Calculated properties

HF2⁻ attack on a Si(OH)F2-OSiH3 cluster representing SiO2 with Si–O bond rupture in aqueous medium, 1 further explicit water, etchant at 1 mol/L, associative path; PBE0-D3(BJ)/SMD//B3LYP-D4 (remark: this method missed its lab check; with so few waters the separated reactants lie too high, so the etchant seems too reactive); ΔG‡(25 °C, largest rise from reactants or any earlier minimum): 38.1 kJ mol⁻¹; lg(k/s⁻¹) per bond from Eyring theory at 25 °C and c(etchant) = 1 mol/L: 6.1
ferroelectric orthorhombic hafnium oxide, Si dopant on a Hf site, charge +1, spin 1/2, about C1 symmetry, nucleus: O with 3 Hf at 2.00 to 2.22 Å, 2.84 Å from the atom with the most spin; HSE06 (remark: the electron may be partly the host's own); isotropic ¹⁷O hyperfine constant A_iso: -5.50 MHz; axial component of the ¹⁷O hyperfine tensor, (A∥ − A_iso)/2: -4.74 MHz; e²qQ/h for ¹⁷O: 1.81 MHz; asymmetry parameter η: 0.40; local spin population from Voronoi analysis: 0.026 electrons; N_s↑ − N_s↓ in the atom's PAW sphere: 0.001 electrons
amorphous In-Ga-Zn-O (In:Ga:Zn = 1:1:2), In atom (neighbours O at 2.09, 2.12, 2.20, 2.28 and 2.40 Å; nearest metal Zn at 3.21 Å; 2.24 Å from the defect) at an O vacancy (charge +1; the missing O was bonded to 2 In and 1 Ga; nearest metals Ga at 1.8 Å, In at 2.2 Å, In at 2.2 Å, Ga at 3.3 Å and Ga at 3.5 Å); r²SCAN (remark: a learned potential made the glass; it may ionize in a larger cell; this form is never the stable one in HSE06); N_s↑ − N_s↓ in the atom's PAW sphere: 0.029 electrons; p-electron spin moment of the atom within its PAW sphere: 0.020 electrons; d-projected spin population within the atomic PAW sphere: 0.008 electrons
an isolated pair of neutral Kr and Ag atoms, lowest electronic state found, head-on collision, by centre-of-mass energy; scalar-relativistic r2SCAN (remark: not checked against measurements); minimum interatomic separation R_min in a collision at 1000 eV: 0.664 Å; minimum interatomic separation R_min in a collision at 3000 eV: 0.4707 Å
an isolated pair of neutral Sc and Rb atoms, lowest electronic state found, relative to the separate atoms; scalar-relativistic MP2 (remark: not checked against measurements); pair interaction energy at an interatomic distance of 0.4 Å: 2661.0 eV; pair interaction energy at an interatomic distance of 0.45 Å: 1876.6 eV; pair interaction energy at an interatomic distance of 0.5 Å: 1367.1 eV; pair interaction energy at an interatomic distance of 0.6 Å: 792.2 eV; pair interaction energy at an interatomic distance of 0.7 Å: 495.8 eV; pair interaction energy at an interatomic distance of 0.8 Å: 319.3 eV
a-Al2O3 slab with 7.2 surface OH per nm², MoO2Cl2 adsorbed on a full inhibitor layer of isopropanol (bound by iPrOH + OH* → C3H7O* + H2O; 3.6 per nm²), 1.11 nm² surface unit cell, gas-phase pressure of 10 Pa; transition-state theory on rev-vdW-DF2//r2SCAN+rVV10 (remark: not checked against measurements; one patch of a glass that a learned potential made; the slab has a lower form; with estimated vibrations); log10 of the fractional coverage of physisorbed or chemisorbed intact molecules in equilibrium with the gas at 400 °C, not counting reactions: -12.1
gaseous CuF, name: copper monofluoride; ωB97X-D3(BJ); Hirshfeld partial charge on copper: 0.47 e; Hirshfeld partial charge on fluorine: -0.47 e
otherwise clean Si(001)-2×1 with one Sn atom substituted at the nearest equivalent top-layer site that is not bonded to the site, reaction H* + H* → H2(g) (recombinative desorption) at neighbouring atoms of two dimers in one row (Si-H and Si-H), lateral cell area of 2.36 nm²; HSE06-D3(BJ)//r2SCAN+rVV10 (remark: not checked against measurements; a bare dimer is flat rather than buckled in some state; includes a rearrangement after desorption); E_des (product): -0.28 eV
an isolated pair of neutral K and Ga atoms, lowest electronic state found, spin-unrestricted; scalar-relativistic r2SCAN; 2M_S at R = 0.2 Å: 4; 2M_S at R = 0.25 Å: 2; 2M_S at R = 0.3 Å: 2; 2M_S at R = 0.35 Å: 0.00; 2M_S at R = 0.4 Å: 0.00; 2M_S at R = 0.45 Å: 0.00
4H-silicon carbide in P63mc, antisite C on the Si sublattice, 4H polytype, charge state 0, C_3v symmetry; RPBE at r2SCAN's lattice; average distance between the defect C atom and 4 neighboring C atoms: 1.668 Å
amorphous In-Zn oxide (In:Zn = 1:3), O atom (bonded to 1 In and 3 Zn at 1.92 to 2.14 Å), defect-free, quenched sample 2; HSE06 on r2SCAN geometries (remark: such values missed their lab check; a learned potential made the glass); ¹⁷O quadrupolar coupling constant C_Q: -2.40 MHz
elementary step CHC* + * → C2* + H* on θ-CuAl2(001) with Al termination; rev-vdW-DF2 (remark: not checked against measurements; the surface itself rearranges); reaction energy at infinite separation of the adsorbed species: 0.29 eV
amorphous InGaZnO4 with a low mass density of 5.24 g cm⁻³, Zn atom (bonded to 4 O at 1.93 to 2.01 Å), undefected host, quenched structure no. 8; r2SCAN with semicore states (remark: such values missed their lab check; a learned potential made the glass); ⁶⁷Zn quadrupolar coupling constant C_Q: -20.6 MHz
[In(H2O)6]³⁺ + C2H3O2⁻ ⇌ [In(C2H3O2)(H2O)5]²⁺ + H2O in water, ligand, in any protonation state: acetate; ωB97M-V/C-PCM//B3LYP-D4 with no outer waters (remark: the same calculation in ωB97M-V/SMD missed its lab check); log10 of the complex formation constant at 25 °C: 21.5
gaseous FeBr(CO)2, name: bromodicarbonyliron; binary-encounter-Bethe (BEB) theory on Hartree-Fock orbitals with an ωB97M-V threshold (remark: not checked against measurements; Hartree-Fock's electronic state may differ from DFT's; a ground state's spin is unsure); total electron-impact ionization cross section at 10 eV: 0.142 Å²; total electron-impact ionization cross section at 12 eV: 0.758 Å²; total electron-impact ionization cross section at 15 eV: 2.15 Å²; total electron-impact ionization cross section at 20 eV: 4.24 Å²; total electron-impact ionization cross section at 30 eV: 7.74 Å²; total electron-impact ionization cross section at 50 eV: 10.8 Å²
clean Si(001)-2×1 with its outermost two layers replaced by Ge, neutral Al atom on Si's site, lateral cell area of 2.36 nm²; r2SCAN+rVV10 (remark: this method missed its lab check); segregation energy from the ninth to the third atomic layer (between the dimer rows), negative if favourable: -0.61 eV; segregation energy from the ninth to the fourth atomic layer (between the dimer rows), negative if favourable: -0.33 eV; segregation energy from layer 9 to layer 4 (beneath a dimer row), negative if favorable: -0.16 eV; segregation energy from the ninth to the sixth atomic layer, negative if favourable: -0.09 eV
transition state in the aqueous cleavage of the Ge-Ge bond of Ge(GeH3)2F-GeH3 (a cluster model of germanium) by water, 3 further explicit waters, in pure water, direct path with no adduct; at this point: Ge-O forms, Ge-Ge breaks and H transfer; B3LYP-D4/C-PCM; distance between the central Ge and the leaving Ge: 3.643 Å; absolute value of the imaginary frequency: 42 cm^-1; incipient Ge–O bond length: 1.924 Å; forming bond–leaving group bond angle: 63 °
bare W(110), surface W atom (bonded to 10 W, and to 2 O of the adsorbate; 0.1 Å above the adsorbate-free surface's top heavy atom) beside reacted H2O2 (split into 2 × OH (on W)), coverage 0.88 per nm²; PBEsol ΔSCF on r2SCAN+rVV10 geometries (remark: its lab check passed, but had no case like this; other products may be lower); W 4f7/2 binding energy (referenced to the Fermi level, calibrated to one measured line): 31.55 eV; tungsten 4f7/2 core-electron binding energy shift (ΔCEBE) from the same level in the substrate: 0.16 eV
reaction Ru(PF3)* → Ru* + PF3* on Ru/Si-terminated CsCl-type RuSi(110); RPBE//rev-vdW-DF2 (remark: this method puts whole depositions too far uphill); reaction energy at infinite separation of the adsorbed species: 0.18 eV
lithium- and vanadium-codoped wurtzite AlN, with 4.17% and 4.17% of cation sites occupied, respectively, 0 GPa, Al44Li2V2N48 quasirandom supercell, single configuration; r2SCAN+rVV10; mean BEC of Al perpendicular to c: 2.58 e; mean Z*_zz of Al (z ∥ c): 2.74 e; mean BEC of Li perpendicular to c: 0.91 e; mean Z*_zz of Li (z ∥ c): 1.03 e; mean BEC of V perpendicular to c: 2.96 e; mean Z*_zz of V (z ∥ c): 3.63 e
gas-phase dissociative electron attachment e⁻ + TiMeF → TiMe + F⁻; ωB97M-V//ωB97X-D3(BJ) (remark: not checked against measurements); thermodynamic threshold (T = 0 K): 3.06 eV
tungstenite (tungsten disulfide) in P63/mmc, Sb dopant on a W site; HSE06; minimum Sb–S interatomic distance in charge state 0: 2.47 Å; displacement of Sb from the lattice site in charge state 0: 0.14 Å; minimum Sb–S interatomic distance in charge state -1: 2.48 Å; displacement of Sb from the lattice site in charge state -1: 0.11 Å; minimum Sb–S interatomic distance in charge state -2: 2.54 Å; displacement of Sb from the lattice site in charge state -2: 0.04 Å
amorphous In-Ga-Zn-O (In:Ga:Zn = 1:2:1), O atom (bonded to 4 Zn at 1.85 to 2.00 Å), undefected host, quenched structure no. 4; r²SCAN (remark: such values missed their lab check; a learned potential made the glass); ¹⁷O quadrupolar coupling constant C_Q: -2.00 MHz; electric field gradient asymmetry parameter: 0.66
single Mo atom adsorbed on a pseudomorphic Pt bilayer on Ru(0001); r2SCAN+rVV10 (remark: the adatom is metastable, as it's lower once it enters or rearranges the surface; functionals disagree on its spin; the added element's arrangement is assumed); shortest adatom–Pt bond length at the global-minimum site: 2.49 Å; height above the topmost atom of the clean surface at the most stable adsorption site: 1.99 Å; atoms-in-molecules (AIM) charge at the lowest-energy site: 0.93 e; adatom spin moment magnitude (Hirshfeld) at the preferred adsorption site: 2.68 μ_B